Computed values

- the reaction SiH3Cl* → SiH2Cl* + H* on Si-terminated NbSi2(10-12) precovered with 3.9 N(CH3)2 per nm², 1.53 nm² cell: optB88-vdW//rev-vdW-DF2 (remark: the same calculation in rev-vdW-DF2 missed its lab check on clean surfaces' barriers; the layer rearranges into a higher form than its reference, and a lower one may exist) E_a,rev (from separately adsorbed products) 0.87 eV
- fluorinated wurtzite ZnO(10-10) with 11.9 F/nm², ligand transfer F* + PCl3 → Cl* + PFCl2, which hands Cl to a top Zn atom (originally bonded to 4 F and 1 O), surface unit cell of 1.34 nm²: RPBE//r2SCAN+rVV10 (remark: r2SCAN+rVV10 missed its lab check on barriers; a higher saddle may lie on the way; the barrier may be largely the molecule's release from another site; the surface is metastable, as it has a lower form) activation barrier relative to the adsorbed state 0.69 eV, energy of the transition state relative to the isolated reactants 1.29 eV, reverse reaction barrier with the products still adsorbed 0.23 eV
- c-BAs, Pb_B center: DFT (r2SCAN) shortest Pb–As separation, defect charge +1 2.45 angstrom, off-center displacement of Pb (charge state +1) 0.09 angstrom, shortest Pb–As separation, defect charge 0 2.47 angstrom, off-center displacement of Pb (charge state 0) 0.11 angstrom
- hydroxylated In2O3 (bixbyite) (111), 3.4 bridging OH/nm^2, reaction O-H* + InCl3 → O-InCl2* + HCl (first ligand exchange), surface cell area 1.78 nm²: transition-state theory on rev-vdW-DF2//r2SCAN+rVV10 (remark: r2SCAN+rVV10 missed its lab check on barriers; a barrierless path may exist; a higher saddle may lie on the way; the products lie above the transition state; the saddle may be that of another motion) lg(k/s⁻¹), adsorbed state → TS, at 100 °C -6.5, lg(k/s⁻¹), adsorbed state → TS, at 200 °C -2.3, lg(k/s⁻¹), adsorbed state → TS, at 300 °C 0.5, lg(k/s⁻¹), adsorbed state → TS, at 400 °C 2.4